Simulation summary

According to PET-OMAD-S (machine-learned potential), LiO (lithium peroxide) (space group #62) has a ΔE relative to C2/m of -4.53 meV atom⁻¹. According to MS0, MoAs<sub>2</sub> (molybdenum diarsenide) (space group #205) (remark: doubtful: it includes the strain energy of another functional's geometry) has a ΔE relative to C2/m of 601.5 meV atom⁻¹.